r2SCAN run on rhombohedral Zn₂Sc₂O₅ (R3m) finished: largest electro-optic tensor element r_ij = 1.32 pm/V, (n³r)_max = 11.2 pm/V, largest n³r divided by the dielectric constant along the field = 0.71 pm/V
r2SCAN run on orthorhombic YRhGa (Pnma) finished: highest lattice vibrational frequency = 208 1/cm, phonon band center = 134 1/cm, Debye temperature θ_D from the average phonon frequency = 257 K, largest frequency gap in the phonon band structure = 0 1/cm, zero-point energy = 25.0 meV atom⁻¹, mass-specific isochoric heat capacity at 298 K = 0.275 J g⁻¹ K⁻¹
r2SCAN+rVV10 run on monoclinic CaY₂Te₄ (P2/m), at a temperature of 300 K finished: 50% quantile of the κ_L-weighted phonon frequency distribution = 46 1/cm, 90% quantile of the κ_L-weighted phonon frequency distribution = 114 1/cm
r2SCAN run on MnInCr4S8 (F-43m), at 300 K finished: frequency below which phonons contribute 50% of κ_L in 100 nm grains = 68 1/cm, frequency below which phonons contribute 90% of κ_L in 100 nm grains = 183 1/cm
r2SCAN+rVV10 and r2SCAN run on orthorhombic Pb₁₅TiO₁₇ (Pmm2) (remark: signs depend on the cell's orientation) finished: piezoelectric stress coefficient e15 = 0.23 C m⁻², piezoelectric stress coefficient e24 = 0.15 C m⁻², piezoelectric stress coefficient e31 = 0.15 C m⁻², piezoelectric stress coefficient e32 = 0.08 C m⁻², piezoelectric stress coefficient e33 = 0.20 C m⁻²
r2SCAN run on orthorhombic SrCaZnP₂ (Cmc2₁) finished: averaged LO-phonon energy E_LO = 34 meV
r2SCAN run on zircon LuVO₄, at a temperature of 300 K finished: median mean free path of heat-carrying phonons = 28 nm, median group velocity v_g of the heat carriers = 2.8 km s⁻¹, median heat-carrier lifetime = 8.5 ps
r2SCAN+rVV10 and r2SCAN run on orthorhombic BaCaCdSb₂ (Cmc2₁) finished: maximum thickness-shear electromechanical coupling coefficient k² = 3.5 %, maximum e_31,f of a clamped film = 0.56 C m⁻², maximum energy harvesting figure of merit = 1.9 GPa
r2SCAN + spin-orbit coupling run on monoclinic Sn₂OF₅ (C2/m), p-type carriers finished: maximum power factor divided by relaxation time at room temperature = 19 ×10¹⁰ W/(m K² s), maximum power factor divided by relaxation time at 600 K = 27 ×10¹⁰ W/(m K² s), maximum power factor divided by relaxation time at 900 K = 30 ×10¹⁰ W/(m K² s)
r2SCAN+U run on orthorhombic MgFe₂O₅ (Cmcm), at a temperature of 600 K finished: median mean free path of heat-carrying phonons = 12 nm, median group velocity v_g of the heat carriers = 3.6 km s⁻¹, median heat-carrier lifetime = 2.7 ps
r2SCAN run on monoclinic BiRuO₄ (C2/c) finished: highest lattice vibrational frequency = 760 1/cm, phonon band center = 337 1/cm, Debye temperature θ_D from the average phonon frequency = 647 K, largest frequency gap in the phonon band structure = 0 1/cm, zero-point energy = 62.7 meV atom⁻¹, mass-specific isochoric heat capacity at 298 K = 0.313 J g⁻¹ K⁻¹
r2SCAN+U run on 4H-BaSrMn₂O₆ finished: ΔH_f = -2.54 eV atom⁻¹